Computed values

## amorphous oxide of Ga and Zn in the atomic ratio 1:5, O atom (bonded to 1 Ga and 3 Zn; 2.82 Å from the defect) at an O vacancy (charge 0; the missing O was bonded to 2 Ga and 1 Zn; nearest metals Ga at 1.5 Å, Ga at 1.5 Å, Zn at 2.1 Å, Zn at 3.0 Å and Zn at 3.4 Å)
r2SCAN results
remark: not checked against measurements; a learned potential made the glass; with the core hole its sign may differ
O 1s binding energy shift in the initial-state approximation, relative to the O mean in the pristine film: 0.51 eV
ΔE$_B$(O 1s, initial state) with respect to the same site in the defect-free cell: -0.09 eV